First-principles data

When orthorhombic RhPd3Zn4 (Pmmm) is calculated with r²SCAN, the ρλ along the worst axis is 19.1 ×10⁻¹⁶ Ω m². We ran r²SCAN on trigonal LiTl3Mn2Cl9 (P-3m1) and found that its ⟨μ_spin(Mn)⟩ including induced moments is 4.49 Bohr magnetons. When IrN2 (P21/c) is measured, the bulk modulus is 428 GPa. We ran r²SCAN on arsenopyrite-type IrN2 and found that its bandgap pressure coefficient αP is 6.8 meV/GPa, its calculated bandgap volume deformation potential αV is -2.49 eV, its calculated rate of change of the minimum vertical gap with the natural logarithm of volume is -1.77 eV and its bulk modulus of elasticity is 365 GPa. When orthorhombic Ti3Pd4Sn (Pmma) is calculated with r²SCAN, the ⟨q_Bader⟩(Ti) is 1.32 e, the ⟨q_Bader⟩(Pd) is -1.04 e and the ⟨q_Bader⟩(Sn) is 0.19 e. When monoclinic Tl3LaPr2Te6 (C2/m) is calculated with r2SCAN+rVV10, the average volume per atom is 37 Å³/atom. When (NH4)2CrF5 (Pnma) is calculated with r2SCAN+U+rVV10, the calculated VBM–CBM gap is 3.2 eV. When monoclinic CrNb4C2S4 (P2/m) is calculated with r²SCAN, the maximum integrated spin magnetization within an atomic sphere is 2.97 Bohr magnetons. When monoclinic HfTi2NiPd3As4 (Pm) is calculated with r²SCAN, the Hf 5d contribution to N(EF) in states per eV per Hf atom is 0.14, the Ti 3d contribution to N(EF) in states per eV per Ti atom is 0.37, the Ni 3d contribution to N(EF) in states per eV per Ni atom is 0.17, the Pd 4d contribution to N(EF) in states per eV per Pd atom is 0.066, the As 4s contribution to N(EF) in states per eV per As atom is 0.004 and the As 4p contribution to N(EF) in states per eV per As atom is 0.067. We ran r2SCAN+U on tetragonal Sr2Cu3O4I2 (I4/mmm) and found that its ⟨q_Bader⟩(Sr) is 1.58 e, its ⟨q_Bader⟩(Cu) is 1.12 e, its ⟨q_Bader⟩(O) is -1.25 e and its ⟨q_Bader⟩(I) is -0.76 e. We ran r2SCAN+rVV10 on monoclinic La4AsNSe2 (P2/m) and found that its second-order elastic constant C11 is 139 GPa, its second-order elastic constant C12 is 47.4 GPa, its second-order elastic constant C13 is 61.0 GPa, its second-order elastic constant C22 is 136 GPa, its second-order elastic constant C23 is 61.6 GPa and its second-order elastic constant C33 is 127 GPa. When orthorhombic Co(H2PO2)Cl·H2O (Pbca) is calculated with r2SCAN+U+rVV10 shifted to the HSE06 gap, the n(0) is 1.68, the ε_inf is 2.84, the n at 589 nm is 1.70, the long-wavelength refractive-index anisotropy is 0.053, the birefringence value (Δn) at λ = 589 nm is 0.056 and the Abbe value is 49. When tetragonal V2MoRu3 (P4/mmm) is calculated with r²SCAN, the K0 is 268 GPa.